Calculated properties

Within optB88-vdW, Bi2Ge2O7 [Fd-3m] (on the lattice of Bi2Sn2O7) is found to have a computed band gap of 1.48 eV.

AlTaGe [I4mm] was studied in DFT-HSE06, where its DOS within ~0.2 eV of E_F equals 0.574 states/eV per atom, its mean Fermi velocity ⟨v_F⟩ equals 4.923 10⁵ m/s, its elastic tensor component C11 equals 52.80 GPa, its elastic tensor component C12 equals 279.8 GPa, its elastic tensor component C13 equals 106.4 GPa and its elastic tensor component C33 equals 262.7 GPa.